Computed values

RbDy2Ag3Te5 (Cmcm) | r2SCAN+rVV10 | n-type DOS effective mass 0.67 mₑ | effective conduction band density of states (300 K) 1.4e+19 cm^-3 | gap to the next-higher conduction band 0.00 eV | hole mass 0.37 mₑ | hole DOS mass mdh 0.50 mₑ | Nv at 300 K 8.8e+18 cm^-3
Ba4Ta2O9 (P-3c1) | r²SCAN | shear elastic modulus 26.5 GPa | Young modulus 72.0 GPa | Poisson ratio 0.36 | density 6.76 g/cc | modulus of hydrostatic compression 78.1 GPa | A^U 1.9
Sc4FePt (C2/c) | r²SCAN | principal EFG component Vzz at the Fe site -4.26 ×10²¹ V/m² | Fe quadrupolar asymmetry parameter ηQ 0.10
Na2MgZn2Se4 (C2/m) | r²SCAN | effective mass of electrons at an angle of 9° to the normal of the ab plane 0.24 mₑ | me* perpendicular to that axis 0.20 mₑ
Dy4B6O15 (C2/c) | r²SCAN | E_form -3.2 eV atom⁻¹
LiScNiSn (F-43m) | r²SCAN | r²SCAN bandgap excluding SOC 0.54 eV
C12H12CoN4O4 (C2/c) | r2SCAN+rVV10 | E_form -0.3 eV atom⁻¹
CeCrTiO6 (P42nm) | r2SCAN+U | energy above the convex hull 182 meV/atom | density 5.31 g/cc
RbKHfTe3 (P21/m) | r2SCAN+rVV10 | shortest Hf–Te bond length 2.73 Å | shortest K–Te bond length 3.40 Å | shortest Rb–Te bond length 3.59 Å
La3Cu2Zn2P4 (P-3m1) | r²SCAN | orbital-resolved DOS at EF for La 5d (eV⁻¹ per La atom) 1.72 | orbital-resolved DOS at EF for La 4f (eV⁻¹ per La atom) 0.12 | orbital-resolved DOS at EF for Cu 3d (eV⁻¹ per Cu atom) 0.14 | orbital-resolved DOS at EF for Zn 3d (eV⁻¹ per Zn atom) 0.015 | orbital-resolved DOS at EF for P 3p (eV⁻¹ per P atom) 0.13
ScCoH3 (Cmcm) | r2SCAN with spin–orbit coupling | magnetocrystalline anisotropy K 0.24 MJ/m³ | magnetic anisotropy ΔE 0.059 meV per magnetic atom
YCo6P4 (P-6m2) | r²SCAN | occupation n_4d per Y atom 2.5 | centroid of the occupied Y 4d PDOS (EF = 0) -4.04 eV | occupation n_3d per Co atom 7.9 | centroid of the occupied Co 3d PDOS (EF = 0) -2.32 eV | occupation n_3p per P atom 3.7 | centroid of the occupied P 3p PDOS (EF = 0) -5.44 eV